crystal	space group	method	long-wavelength index of refraction	optical dielectric constant	589 nm refractive index	birefringence Δn at long wavelengths	birefringence at 589 nm	ν$_d$
BiLi$_3$S$_3$	R$\bar{3}$	r²SCAN shifted to the HSE06 gap	2.54	6.44	2.76	0.047	0.048	8.8